{"formula": "orthorhombic Nb5Te", "sg": "Cmmm", "xc": "r2SCAN", "density ρ [g/cm^3]": 8.86, "decomposition energy (negative if stable) [meV per atom]": 75, "cohesive energy per atom [eV per atom]": 5.84, "density of states at the Fermi level [per eV per atom]": 0.62}
{"formula": "monoclinic CsRbLiGaAs2", "sg": "C2/m", "xc": "HSE06+D3", "E_f [eV per atom]": -0.70}